First-principles data

The reaction O-H* + GeMe4 → O-GeMe3* + CH4 (first ligand exchange) on hydroxylated α-cristobalite SiO$_2$(101) (single silanols, 4.9 OH/nm²) (cell area 1.63 nm²) was studied in transition-state theory on HSE06-D3(BJ)//r²SCAN+rVV10 with a ωB97M-V cluster correction (remark: r2SCAN+rVV10 missed its lab check on barriers), where its decadic logarithm of the unimolecular rate constant (s⁻¹) for reaction of the adsorbed complex at 300 °C equals -3.3 and its decadic logarithm of the unimolecular rate constant (s⁻¹) for reaction of the adsorbed complex at 400 °C equals -1.1.